DFT results

r2SCAN+rVV10 predicts that Sr-doped rocksalt Zn₀.₆₇Mg₀.₃₃O with 4.17% of the cation sites substituted (zero stress, one Zn₃₀Mg₁₆Sr₂O₄₈ special quasirandom structure (SQS)) has a CN_eff(Zn) of 5.9, an average bond distance of Zn to its bonded neighbors of 2.137 Å, a CN_eff(Mg) of 5.9, an average bond distance of Mg to its bonded neighbors of 2.109 Å, a CN_eff(Sr) of 6.0 and an average bond distance of Sr to its bonded neighbors of 2.328 Å.